First-principles data

Crystal & Theory & Interface separation energy [J/m^2] & Shortest interatomic distance across the interface [Å] & ΔΦ (film relative to the substrate) [eV] \\
\hline
bcc Na(111)/MAX-phase Zr₂InN(0001) junction & r2SCAN+rVV10 & 1.28 & 3.18 & -1.89 \\